Calculated properties

C₁₂H₁₀N₂NiO₄ (space group C2/c) | r²SCAN+rVV10 | energy of formation: -0.31 eV per atom
C₂H₂AgClN₂S₂ (space group P2₁2₁2₁) | r²SCAN+rVV10 | elastic constant (C11): 22.0 GPa | elastic constant (C12): 7.0 GPa | elastic constant (C13): 18.8 GPa | elastic constant (C22): 72.4 GPa | elastic constant (C23): 15.4 GPa | elastic constant (C33): 33.6 GPa